| Formula | Case | Theory | Remark | Energy relative to the start at s = 2.04 Å [meV per 5-atom cell] | Energy relative to the start at s = 2.33 Å [meV per 5-atom cell] |
|---|---|---|---|---|---|
| 2D Ga₂Se₃ monolayer of the α-In₂Se₃ structure type | at +2% biaxial strain, uniform polarization reversal at fixed lattice, starting with the fourfold metal below and sixfold above, s is the path length over all atoms | r²SCAN+rVV10 | not checked against measurements | -0.4 | -3.1 |